Task: estimate the r2SCAN+rVV10 result for Re2Se3S [P-1] (gap: HSE06, wavelength: 589, thickness: 500).
Answer: computed Kane energy of the transition across the least direct gap 0.20 eV

Task: estimate the r2SCAN+rVV10 result for NaAs [P2_12_12_1].
Answer: computed Kane energy of the transition across the least direct gap 1.05 eV and computed height of the onset of absorption above the band gap 0.10 eV

Task: estimate the r²SCAN result for CsCdScSe3 [Cmcm].
Answer: computed Kane energy of the transition across the least direct gap 0.47 eV

Q: What does r²SCAN give for Sr8Al12O21Te2 [Cm]?
A: The computed Kane energy of the transition across the least direct gap is 0.22 eV.

Task: estimate the r²SCAN result for Ti2O3(TeO3) [P31m].
Answer: computed Kane energy of the transition across the least direct gap 0.24 eV

Q: What does r²SCAN give for GaSbO4 [P2_12_12] (gap: HSE06, wavelength: 532, thickness: 500)?
A: The computed Kane energy of the transition across the least direct gap is 0.97 eV.

Q: What does r²SCAN give for LiAlC [Pnma]?
A: The computed Kane energy of the transition across the least direct gap is 0.00 eV.

Task: estimate the r²SCAN result for NbSe2Cl2 [C2/m] (gap: HSE06, wavelength: 589, thickness: 500).
Answer: computed Kane energy of the transition across the least direct gap 0.05 eV

Task: estimate the r2SCAN+D4 result for 1T-TiS2 [P-3m1].
Answer: computed Kane energy of the transition across the least direct gap 2.02 eV

Q: What does r²SCAN give for MoSeBr [F-43m]?
A: The computed Kane energy of the transition across the least direct gap is 0.00 eV.

Task: estimate the r²SCAN result for K2NaCu3As2 [R3m] (gap: HSE06, wavelength: 589, thickness: 500).
Answer: computed Kane energy of the transition across the least direct gap 2.80 eV

Task: estimate the r²SCAN result for InGaSe2 [R3m] (gap: HSE06, wavelength: 821, thickness: 500).
Answer: computed Kane energy of the transition across the least direct gap 2.19 eV